TaN(001)/a-HfO2/TaN(001) stack, mean line of the regular Ta atoms inside the electrode in a stack by r²SCAN ΔSCF (remark: one small model of the interface) => shift in Ta 4f core-electron binding energy (CEBE) on going from TaF5 gas (vacuum-level zero) to the solid (Fermi-level zero) -11.76 eV
Al-terminated θ-CuAl2(001) with 16.0 O atoms per nm², deposited at random and annealed, mean value from 2 model surfaces, 144 Å² per periodic surface cell by PBEsol + Boltzmann transport (remark: the same calculation in r2SCAN missed its lab check on pure metals) => 1 - p (0 for a specular surface) 0.801, (ρ − ρ_bulk)·d per surface of a thick film 15.20 μΩ cm nm
gaseous ZnEtI, name: ethyliodozinc by ωB97X-D3(BJ) => zero point energy (ZPE) 1.791 eV
amorphous mixed oxide of indium, gallium and zinc in the atomic proportions 1:2:1, Zn atom (neighbours O at 1.96, 1.96, 1.99 and 2.07 Å; nearest metal Ga at 3.00 Å; 4.67 Å from the defect) at an O vacancy (charge +1; the missing O was bonded to 1 In and 2 Ga; nearest metals Ga at 1.8 Å, Ga at 2.3 Å, In at 3.3 Å, In at 3.3 Å and Ga at 3.5 Å) by DFT-r2SCAN (remark: a learned potential made the glass; this form is never the stable one in HSE06) => N_s↑ − N_s↓ in the atom's PAW sphere 0.005 electrons, spin-up minus spin-down p occupancy of the atom's PAW sphere 0.003 electrons, d spin density integrated over the atom's PAW sphere 0.001 electrons
H2S adsorbed on bare Ir(111), coverage 0.98 per nm², intact by RPA@PBEsol//r²SCAN+rVV10 (remark: this method missed its lab check; at best metastable, as a reacted form is lower in r2SCAN+rVV10) => E_slab+ads − E_slab − E_ads,free -0.93 eV
Ti(NH2)Br2(ads) → Ti(NH2)Br(ads) + Br(ads) on TiN(100) with mixed N/Ti termination by harmonic transition-state theory on RPBE//rev-vdW-DF2 => base-10 logarithm of the forward reaction rate constant in s⁻¹ at 200 °C 5.0, base-10 logarithm of the forward reaction rate constant in s⁻¹ at 300 °C 6.3, base-10 logarithm of the forward reaction rate constant in s⁻¹ at 400 °C 7.2, log10 of the reverse rate constant in s⁻¹ at 300 °C, per site at unit coverages 10.3
an isolated pair of neutral Ge and Rb atoms, lowest electronic state found, classical scattering by the repulsive part of the potential, by centre-of-mass energy by scalar-relativistic r²SCAN (remark: not checked against measurements) => diffusion cross section at 100 eV 4.41 Å², diffusion cross section at 300 eV 2.63 Å², diffusion cross section at 1000 eV 1.42 Å², diffusion cross section at 3000 eV 0.747 Å²
Si2H6 adsorbed on Ni/Si-terminated NiSi(111) precovered with 1.9 (Cp) per nm², 1.54 nm² cell by RPBE//rev-vdW-DF2 (remark: the same calculation in rev-vdW-DF2 missed its lab check on clean surfaces; an adsorbed state may be short-lived; the clean surface's cell may differ in width; it binds differently on the clean surface) => adsorption energy penalty vs. the clean surface (positive = weaker binding) -0.13 eV
the aqueous cleavage of the Si-O bond of Si(OSiH3)2(OH)-OSiH3 (a cluster model of SiO2) by OH⁻ with N(CH3)4⁺, 3 further explicit waters, etchant at 1 mol/L, its parts already together, associative path by B3LYP-D4/C-PCM (remark: this method missed its lab check) => ΔG at 25 °C from the lower to the upper of the two points defining the ωB97M-V barrier 81.8 kJ/mol
Si–Ge bond oxidation in SiH3-GeH3 (SiGe cluster model) by aqueous H2O2, 3 extra explicit H2O, [etchant] = 1 M, multistep oxidation pathway by ωB97M-V/SMD//B3LYP-D4 (remark: this method missed its lab check; ωB97M-V's barriers for Ge and SiGe are far above those from measured etch rates) => gas-phase electronic energy term in the Gibbs free energy barrier ΔG‡ at 25 °C 94.9 kJ/mol, continuum solvation component of the Gibbs free energy barrier at 25 °C -4.1 kJ/mol, ΔZPVE term in ΔG‡ (25 °C) -3.2 kJ/mol, thermal enthalpy term in the activation free energy at 25 °C -2.3 kJ/mol, −TΔS‡ at 25 °C 51.8 kJ/mol
MoSi2(110)/N/MoSi2(110) contact (C11b leads, 2.8 N atoms/nm²), stacking from bottom to top, close-packed rows parallel by DFT-PBEsol (remark: the same calculation in r2SCAN missed its lab check; an idealized interface) => work of separation for the easiest cleavage plane 3.12 J m-2
YNiGe (Pnma, #62), after r2SCAN structural relaxation, unit cell with b < a < c by LAK + Boltzmann transport with a constant relaxation time (remark: the same calculation in r2SCAN missed its lab check on Hall coefficients for a constant mean free path) => ordinary Hall coefficient for B ∥ a and ω_cτ ≪ 1 at 295 K (R_H < 0 for electrons) 6.15 ×10⁻¹⁰ m³/C, ordinary low-field Hall coefficient R_H for B ∥ b at 295 K (negative for electrons) 0.163 ×10⁻¹⁰ m³/C, initial slope dρ_H/dB of the ordinary Hall resistivity at 295 K for B ∥ c (negative if electron-like) 3.21 ×10⁻¹⁰ m³/C, direction-averaged initial slope dρ_H/dB of the ordinary Hall resistivity at 295 K (negative if electron-like) 3.17 ×10⁻¹⁰ m³/C
dissociative attachment process e + OsOF4 → F⁻ + OsOF3 in the gas phase by r²SCAN-D4//ωB97X-D3(BJ) (remark: not checked against measurements) => E_th (thermochemical, 0 K) 0.54 eV
first TS on the Si–N cleavage pathway for attack of HF together with H3O⁺ on the SiCN model cluster Si(CH2SiH3)(OH)2-NHSiH3 in water, 3 further explicit waters, etchant at 1 mol/L, its parts already together, associative path; at this point: Si-F forms by ωB97M-V/SMD//B3LYP-D4 => Si-N WBO (bond to leaving group) 0.51, q_IAO(central Si) 1.78 e, q_IAO(leaving N) -0.94 e, WBI of the forming Si–F bond 0.14
non-crystalline InGaZnO4 formed by cooling at 3 kelvin per picosecond, In atom (with a share of the trapped electrons; neighbours O at 2.13, 2.20, 2.23, 2.35 and 2.46 Å; nearest metal Ga at 2.72 Å; 3.21 Å from the defect) at interstitial H (charge -1; as a hydroxyl; nearest metals Ga at 2.6 Å, Ga at 2.6 Å, Zn at 3.1 Å, Zn at 3.1 Å and Zn at 3.2 Å) by DFT-r2SCAN (remark: not checked against measurements; a learned potential made the glass; metals trap two of the electrons, and in HSE06 such forms are almost never as stable as charge +1; includes a lasting rearrangement of the glass; without the cell's charged background, about 0.2 eV higher per unit of positive charge; with the core hole its sign may differ) => In 1s BE shift (initial state only) vs. mean In BE of the defect-free film 0.20 eV, ΔE_B(In 1s, initial state) with respect to the same site in the defect-free cell 0.48 eV
gas-phase dissociative electron attachment e⁻ + BMe3(NH3) → BMe2(NH3) + CH3⁻ by r²SCAN-D4//ωB97X-D3(BJ) (remark: not checked against measurements) => E_th (thermochemical, 0 K) 3.88 eV
amorphous mixed oxide of indium, gallium and zinc in the atomic proportions 10:1:1, O atom (bonded to 4 In; 3.53 Å from the defect) at an O vacancy holding two H (charge +2; as one H on metal and a hydroxyl; the missing O was bonded to 2 In, 1 Ga and 1 Zn; nearest metals In at 2.1 Å, Zn at 2.2 Å, In at 2.2 Å, Ga at 2.4 Å and Ga at 3.7 Å) by HSE06 on r²SCAN geometries (remark: such values missed their lab check; a learned potential made the glass) => NQCC C_Q for ¹⁷O 3.08 MHz
LiCu2Si (Fm-3m, #225), r2SCAN-relaxed structure by LAK + Boltzmann transport with a constant mean free path (remark: the same calculation in r2SCAN missed its lab check) => apparent carrier concentration from the magnitude of the mean Hall coefficient at 295 K 3.76 ×10²² cm⁻³, Hall-effect mobility at 295 K per nm of carrier mean free path 1.81 cm²/(V s)
anatase titanium dioxide (I4_1/amd, #141), niobium replacing titanium (NbTi), optimal growth conditions for doping, Nb at -1.16 eV and Ti at -2.78 eV on a chemical-potential scale where the pure elements are 0 by r²SCAN with HSE06 band edges (remark: not checked against measurements) => E_form at the VBM (q = +1) -3.65 eV, formation energy for E_F in the middle of the band gap -1.83 eV
Al-substituted polar orthorhombic Hf0.5Zr0.5O2 with Al on 6.25% of cation sites and 1.56% of the O sites vacant to compensate it, film orientation (001), -2% biaxial strain, single quasi-random Hf15Zr15Al2O63 supercell, lowest unconstrained path located for switching 32 formula units by HSE06 on r²SCAN+rVV10 geometries => computed bandgap (at the transition state) 5.1 eV
cobalt (P6_3/mmc, #194), cleavage along a (0001) plane doped with Sc at Co sites, scandium sheet concentration 4.78/nm², equivalent to 1 in every 4 primitive planar cells, neutral supercell, split at an interlayer distance of 1.98 Å by RPBE on rescaled PBEsol geometries (remark: not checked against measurements) => relaxed work of separation W_sep (both surfaces combined) 2.96 J m-2
GaAs (F-43m) with 6.25% of the Ga atoms replaced by B (1.4×10²¹ cm⁻³), neutral dopants in a periodic supercell, undoped r2SCAN lattice parameters, without SOC by HSE06 on r²SCAN geometries (remark: not checked against measurements) => relative conduction band velocity at E_F assuming one electron per dopant (doped over undoped, with the dopant-array band-folding correction) 0.97, Bloch spectral weight of the unfolded CB where E_F would lie if each dopant donated one electron 90 %, site-projected CB weight on B (at the filling level for 1 electron/dopant) 4.3 %, projection of the pristine host conduction band onto the atom the dopant replaces, at the Fermi energy assuming one electron per dopant 3.9 %
α-quartz silica (P3_221, #154), fluorine-vacancy pair (FO–VSi), q = -2, point group C1 by RPBE at r²SCAN's lattice => bond length r(F–Si) in the defect centre 1.581 Å
gas-phase dissociation InH2(OSiMe3)⁺ → InH2⁺ + OSiMe3 by ωB97M-V//ωB97X-D3(BJ) (remark: not checked against measurements) => E_diss at 0 K 2.14 eV
clean Mo(110), F atom (bonded to C; one of 3 alike) of intact adsorbed hexafluorobutadiene, 0.89 nm⁻² coverage by r²SCAN on r²SCAN+rVV10 geometries (remark: at best metastable, as a reacted form is lower) => ground-state Bader charge of F -0.67 e, Bader atomic charge q(F) in the core-hole final state, hole charge counted 0.02 e, ΔN_Bader of the adsorbate (core-hole state minus ground state, overestimates charge transfer) 0.65, initial-state F 1s CLS range over like atoms (max − min) 0.09 eV
5-layer stack of WS2 in AbA BcB AbA BaB CbC stacking, anion positions in capital letters, lowest atomic plane first by rev-vdW-DF2 (remark: not checked against measurements) => cell parameter a (kept at the isolated-layer value) 3.170 Å, interlayer binding energy E_b per interface 22.63 meV Å⁻², electrostatic potential jump from the vacuum below to the vacuum above 61.2 mV, out-of-plane 2D polarisation (positive upwards) 0.542 pC/m
bare Si(100) p(2×2) surface with tilted dimers, Cl atom (bonded to B; one of 3 alike) of intact adsorbed BCl3, 0.85 nm⁻² coverage by HSE06 ΔSCF on r²SCAN+rVV10 geometries (remark: its lab check passed, but had no case like this; at best metastable, as a reacted form is lower) => Cl 2p3/2 core-electron binding energy (CEBE) from the adsorbate-free substrate's vacuum level on a scale anchored to one measured line 203.18 eV
interstitial Na in a-SiN:H with 20 at.% H, q = +1, E_F = E_g/2 above the VBM, average of the lowest-energy sites of all cells by DFT-r2SCAN (remark: not checked against measurements; the glass is a bond-switching model; the guest binds to a flaw of the glass in some cells) => heat of solution relative to bulk Na -1.04 eV, solution energy relative to a free Na atom -2.12 eV
oxygen vacancy in a stack of a-Al2O3 between two TiN(001) electrodes, interface 2, a-Al2O3 side, 8.7 Å from the electrode's surface plane, site bonded to 3 Al, 8.6×10¹³ /cm² by DFT-HSE06 (remark: one site in one model; not checked against measurements) => formation energy at the Fermi energy of the electrode, using the O2 molecule as the chemical potential reference 6.39 eV, energy change for transferring the O from this site into the electrode in place of an inner N, which shifts towards or into the interface (negative when favourable) 7.25 eV, O scavenging energy with this site's O substituting at an already empty N site in the electrode (negative = energy gain) 2.37 eV, ΔE(O: this site → nearer interface), negative if favorable 2.14 eV
benzotriazole adsorbed on bare CoSi2(111), ending in a Si-Co-Si trilayer, adsorbed as the whole molecule, 0.91 per square nanometre by rev-vdW-DF2 => shortest interfacial N-Co bond, adsorbate N to substrate Co 1.88 Å
hydroxylated monoclinic HfO2(-111), with 2.3 terminal OH and 2.3 bridging OH per nm², band of the umbrella of CH3 bonded to N (2 modes per cell) at the reacting site after the step O-H* + SiMe2(NMe2)2 → O-SiMe2(NMe2)* + HNMe2, 1.3 nm² cell by DFT-PBEsol (remark: such values missed their lab check in r2SCAN+rVV10; the product may have lower forms) => intensity-weighted harmonic frequency ΣI_iω_i/ΣI_i 1380 cm-1
bare (0001) surface of α-Al2O3, Cl atom (in Cl4Mo; bonded to Mo, and to Al of the surface; Cl-Mo 2.55 Å, Cl-surface Al 2.23 Å) of the adsorbed product of the step MoCl5 → MoCl4* + Cl*, 0.73 nm⁻² coverage by HSE06 ΔSCF on r²SCAN+rVV10 geometries (remark: not checked against measurements; the product may have lower forms) => Cl 2p3/2 core-electron binding energy shift (ΔCEBE) relative to Cl bound to H in an isolated HCl molecule -2.64 eV